compound; symmetry; system; theory; result
AlB₄N₅; Imm2, no. 44; at p = 12 GPa; TPSS; calculated Eg^dir 3.317 eV
RbLiWO₄; I4̄, no. 82; under uniaxial strain of -2.4% in the [001] direction; r²SCAN0; "calculated Eg^dir 7.661 eV; elastic strain energy 0.852 meV/atom; uniaxial tensile stress (negative in compression) -0.656 GPa"
anti-Ruddlesden-Popper Sr₄Sb₂O; -; -; HSE06; "calculated Eg^dir 1.704 eV; harmonic mean of the directional hole effective masses 0.296 mₑ"
WSTe; P3̄m1, no. 164; (0001) plane strained biaxially by +0.8%; B1WC; calculated Eg^dir 2.120 eV